Computed values

rhombohedral Cl6SnZn [R-3, #148] / HSE06 / calculated band gap 3.15 eV
TaMo3Ru4Au4 [Imm2] / r2SCAN / mean distance from Mo to its 14 nearest neighbours 2.920 Å
trigonal GeMoSi [P3_212, #153], at a pressure of 9 GPa / PBEsol+DMFT / largest lasting moment of a d shell in the paramagnet 0.000 μB / largest instantaneous moment of a d shell 1.684 μB
tetragonal Ag3AlTi4 [I4/mmm, #139] / RPA@r2SCAN / energy of formation -0.01 eV/atom
monoclinic Br2IIn [Cm, #8] / HSE06+D3 / highest zone-centre vibration of the computed cell 193.6 cm⁻¹
orthorhombic MgSe4Zn3 [Amm2, #38] / r2SCAN / mean distance from Zn to its 4 nearest neighbours 2.469 Å
orthorhombic Mg2OS [Pmmn, #59], at a pressure of 6 GPa / HSE06+BSE / refractive index at 589 nm with excitons 2.274
trigonal BaIn2LaZn2 [P-3m1, #164] / r2SCAN-L / volume 28.8 Å³/atom
B2 MnPd [Pm-3m, #221], (110) plane strained biaxially by +2% / HISS (remark: not the ground state) / net moment 2.45 μB/atom
monoclinic CdSeTe2Zn2 [P2, #3], +2.4% [010] uniaxial strain, lateral dimensions fixed / PBEsol+U / calculated band gap 0.00 eV
rhombohedral OSc2Se [R-3m, #166] / r2SCAN (remark: without LO-TO splitting) / top optical phonon 361 cm-1
Li2TiI6 [R-3], on the lattice of Li2HfI6 / PBEsol+DMFT / largest lasting moment of a d shell in the paramagnet 0.023 μB / largest instantaneous moment of a d shell 1.367 μB
tetragonal AuCaCuGe2 [I-4m2, #119] / r2SCAN / volume 18.9 Å³/atom
orthorhombic N3Sc2Ti [Immm, #71] / PBEsol / volume 10.4 Å³/atom
monoclinic NS [P2_1/c, #14], at a pressure of 1.5 GPa / r2SCAN (remark: doubtful: a label or description may not fit the structure that was computed) / calculated smallest direct gap 2.889 eV
orthorhombic GeLa2Rh [Amm2, #38] / HSE06 / transverse speed of sound in a polycrystal 1.581 km/s / elastic Debye temperature 181.1 K